Computed values

| Crystal | Case | Method | Remark | Standard Gibbs energy change at 25 °C [kJ/mol] |
|---|---|---|---|---|
| aqueous conversion of [Zr(C3H4O3)(OH)2(H2O)3] (distorted pentagonal bipyramidal, singlet, ligand bound by 1 alcohol O and 1 carboxyl O) to [Zr(C3H5O3)(OH)3(H2O)] (octahedral, singlet, ligand bound by 1 alcohol OH and 1 carboxyl O, protonated at coordinated alcohol O) | balanced by liquid water; ligand, in any protonation state: L-lactate | PBE0-D3(BJ)/SMD//B3LYP-D4 with no outer waters | not checked against measurements | -18.4 |